Computed values

* Sc8As4SbPSe2 (C2/m, No. 12): DFT (PBEsol) formation energy -1.5 eV per atom
* HfTiSi4 (Pmma): DFT (LDA) (remark: doubtful: it includes the strain energy of another functional's geometry) formation energy -0.7 eV per atom
* Cu4Rh2Ti5Al (I4mm): DFT (PBEsol) formation energy -0.4 eV per atom
* La2CoAg (P21/m): DFT (PBEsol) formation energy -0.2 eV per atom
* Ni7Ge2Si (I4/mmm, No. 139): r²SCAN+rVV10 (remark: doubtful: it includes the strain energy of another functional's geometry) formation energy -0.3 eV per atom
* trichromium silicide (Cr3Si) (Pm-3n, No. 223): MACE-MPA-0 (machine-learned potential) formation energy -0.3 eV per atom [expt.: formation enthalpy = -141.5 kJ/mol, or -0.3666 eV/atom (298 K)]
* YCo4Sn6 (I-42m): DFT (PBEsol) formation energy -0.3 eV per atom
* Zr2MnCu (P4/mmm, No. 123): DFT (PBEsol) formation energy -0.1 eV per atom
* ZrTiO4 (P2/c): SevenNet-0 (machine-learned potential) formation energy -3.2 eV per atom [expt.: ZrTiO4 (Pbcn): formation enthalpy = -2024.1 kJ/mol (298 K)]
* Sc3In2Te6 (C2/m, No. 12): TM (remark: doubtful: it includes the strain energy of another functional's geometry) formation energy -0.9 eV per atom
* Mg2Au3Bi (P4/mmm): PET-OMat-S (machine-learned potential) formation energy -0.4 eV per atom
* Cr3CN (Cmcm, No. 63): DFT (LDA) (remark: doubtful: it includes the strain energy of another functional's geometry) formation energy -0.5 eV per atom
* YScCu2 (P4/mmm, No. 123): PET-OMat-S (machine-learned potential) formation energy -0.3 eV per atom
* Hf4Co2Ni2Si5Ge3 (Cm, No. 8): hybrid DFT (HSE06) formation energy -0.5 eV per atom
* Ba2Ir3O9 (I23, No. 197): hybrid DFT (HSE06) formation energy -1.4 eV per atom
* ScPO4 (Cmcm): SevenNet-l3i5 (machine-learned potential) formation energy -2.9 eV per atom
* RhAlIn2 (Pnma): DFT (r2SCAN) formation energy -0.4 eV per atom
* Ba3Mg2 (P4/mmm, No. 123): N12 (remark: doubtful: it includes the strain energy of another functional's geometry) formation energy 0.0 eV per atom
* La3RhZn3Sn2 (P-62m, No. 189): DFT (r2SCAN) formation energy -0.7 eV per atom
* BaSn2Ge2 (I4/mmm, No. 139): DFT (PBEsol) formation energy -0.3 eV per atom
* BaSi7P10 (P1, No. 1): DFT (PBEsol) formation energy -0.3 eV per atom
* Ru7Ir5 (P3m1, No. 156): DFT (LDA) formation energy 0.0 eV per atom
* Zr12Ir2TeSe3 (P-6, No. 174): DFT (r2SCAN) formation energy -0.9 eV per atom
* MgCd3B8 (P6/mmm): DFT (r2SCAN) formation energy 0.3 eV per atom